Computed values

Task: estimate the r2SCAN+rVV10 result for diamond(100)-(2×1):H (one H on each dimer atom) with 4.0 HF/nm² adsorbed (1.01 nm² cell) (remark: a rebuilt layer, which a real surface needn't reach; from a provisional projection).
Answer: ⟨ICOHP⟩ of F–H bonds, added F bound to 1 H -9.13 eV and average F–H ICOBI of added F atoms coordinated to 1 H 0.63